DFT results

Calculations on Br6 Mn1 Sr1 [R-3] with r²SCAN+U+rVV10 yield a maximum local moment m_max of 3.61 μB, a saturation magnetization of 0.15 T and a FM stabilisation energy against the most favourable competing order of 6 meV per magnetic atom.
With r2SCAN meta-GGA, we obtain for As1 Ru1 V1 [P-62m] a maximum local moment m_max of 1.95 μB, a saturation magnetization of 0.00 T, an abs((N_↑ − N_↓)/(N_↑ + N_↓)) at EF of 0.0 % and a FM stabilisation energy against the most favourable competing order of -53 meV per magnetic atom.
With r²SCAN+U, we obtain for Li7Mn2O6F3 [P-31m] (remark: the magnetic order is undecided) a maximum local moment m_max of 2.61 μB, a saturation magnetization of 0.48 T and a FM stabilisation energy against the most favourable competing order of 0.0 meV per magnetic atom.
Calculations on Li2 Ni2 O5 Ti1 [C2/m] with r2SCAN meta-GGA yield a maximum local moment m_max of 1.62 μB, a saturation magnetization of 0.00 T and a FM stabilisation energy against the most favourable competing order of -3 meV per magnetic atom.
With r2SCAN meta-GGA, we obtain for Ba1 H3 Rh1 [Pm-3m] (remark: the magnetic order is undecided) a maximum local moment m_max of 0.07 μB, a saturation magnetization of 0.03 T, an abs((N_↑ − N_↓)/(N_↑ + N_↓)) at EF of 3 % and a FM stabilisation energy against the most favourable competing order of 1 meV per magnetic atom.
With GGA-PBEsol, we obtain for Fe1 P4 Tc2 [C2/m] a maximum local moment m_max of 0.57 μB, a saturation magnetization of 0.07 T, an abs((N_↑ − N_↓)/(N_↑ + N_↓)) at EF of 4 % and a FM stabilisation energy against the most favourable competing order of 4 meV per magnetic atom.
Calculations on Na2Sr2Pd [I4/mmm] with r2SCAN meta-GGA yield a maximum local moment m_max of 0.03 μB, a saturation magnetization of 0.02 T and an abs((N_↑ − N_↓)/(N_↑ + N_↓)) at EF of 8 %.
Calculations on Ga4 Ti5 [P6_3/mcm] with r2SCAN meta-GGA (remark: the magnetic order is undecided) yield a maximum local moment m_max of 0.65 μB, a saturation magnetization of 0.20 T, an abs((N_↑ − N_↓)/(N_↑ + N_↓)) at EF of 0.0 % and a FM stabilisation energy against the most favourable competing order of 0.0 meV per magnetic atom.